{"formula": "4H-SiC", "case": "vacant silicon site next to a vacant carbon site (VSi–VC), 4H polytype, charge -2, on the Si site with 4 C at 1.88 to 1.89 Å and the C site with 4 Si at 1.88 to 1.90 Å, atom: Si with 4 C at 1.78 to 1.91 Å, 3.0 Å from the defect", "xc": "PBEsol ΔSCF on r²SCAN geometries", "remark": "such values missed their lab check; the frozen core may make Si's shifts 10 to 20% too large", "ΔE_B(Si 2p) relative to the same site in the perfect lattice [eV]": -1.22, "Si 2p binding energy minus its site-averaged value in the defect-free lattice [eV]": -1.20}
{"formula": "the gas-phase ligand exchange TiI4 + Al(CH3)2Cl → TiClI3 + Al(CH3)2I", "xc": "collision-limit rate theory on ωB97M-V//ωB97X-D3(BJ)", "remark": "not checked against measurements; no saddle was found, and the real rate may be far lower", "decadic logarithm of an upper limit on the reaction rate constant in cm³ per molecule per second at 100 °C in the high-pressure limit": -9.7, "decadic logarithm of an upper limit on the reaction rate constant in cm³ per molecule per second at 200 °C in the high-pressure limit": -9.6, "decadic logarithm of an upper limit on the reaction rate constant in cm³ per molecule per second at 300 °C in the high-pressure limit": -9.6, "decadic logarithm of an upper limit on the reaction rate constant in cm³ per molecule per second at 400 °C in the high-pressure limit": -9.5}